First-principles data

| Compound | Symmetry | Case | Method | Remark | Electron affinity [eV] |
|---|---|---|---|---|---|
| ordered Sc0.5Al0.5N(11-20) surface | P3m1, #156 | 6.7 Å thin film | DFT-LDA | - | 2.16 |
| YSc2InN4(1 0 0) surface | I-4m2, #119 | 11.5 Å thin film | DFT-LDA | - | 2.88 |
| Mg2PCl(11-20) surface | P3m1, #156 | 5.9 Å thin film | TPSS | - | 3.57 |
| Sb2POCl(1 0 0) surface | P4/nmm, #129 | 3.9 Å thin film | DFT (PBE) | - | 4.14 |
| Bi2InSbTe6 | - | point defect V_{Te}[0] (next to 1 Bi and 2 Sb) in a sheet, 20 atoms/cell | PBEsol+D3(BJ) | doubtful | 4.50 |
| ordered Sn0.25Ge0.75(11-20) surface | R3m, #160 | slab thickness 6.4 Å, H-passivated | DFT (r2SCAN) | - | 3.64 |
| rock-salt CaS | Fm-3m | (001) surface, 8.5 Å film | DFT (PBE) | - | 2.29 |
| chalcopyrite MgGeP2(1 1 0) surface | - | 6.1 Å thin film | DFT (PBEsol) | - | 4.76 |
| InGa3AsPSb2 | Cm | (010) surface, 10.5 Å film | DFT (PBEsol) | - | 4.14 |
| RbTlO | P4/nmm | (100) surface, 7.6 Å film | DFT (PBE) | - | 2.78 |
| ordered WS1.5Te0.5 | Pmn2_1, #31 | freestanding sheet, 1 ML | DFT-LDA | doubtful | 3.40 |
| WSSe | - | freestanding sheet | DFT (PBE) | doubtful | 4.14 |